- NaLiB2C2 (P-6m2): DFT (r2SCAN) E_form -0.3 eV/atom
- O6 Sr1 Ta2 (No. 12): hybrid DFT (HSE06) E_form -3.1 eV/atom
- TbVB4 (Cmmm): DFT (r2SCAN) E_form -0.8 eV/atom
- Hf1 N2 Nb1 (No. 194): DFT (r2SCAN) E_form -1.5 eV/atom
- Ge6 Y5 (No. 65): DFT (r2SCAN) E_form -0.9 eV/atom
- Co3 Zn1 (No. 221): DFT (r2SCAN) E_form 0.1 eV/atom
- Rb3NaCuSiAs3 (P-6): r²SCAN+rVV10 E_form -0.4 eV/atom
- Sc1 Si3 Zr4 (No. 140): DFT (r2SCAN) E_form -0.8 eV/atom